Simulation summary

| Compound | System | Theory | Remark | Mean F-Ru ICOHP (added F bonded to 1 Ru) [eV] | Mean F-Ru bond order ICOBI (added F bonded to 1 Ru) |
|---|---|---|---|---|---|
| F-covered Ru(0001) at a coverage of 11.9 F atoms/nm², starting from the clean surface | 0.76 nm² surface cell | r2SCAN+rVV10 | from a provisional projection | -4.12 | 0.47 |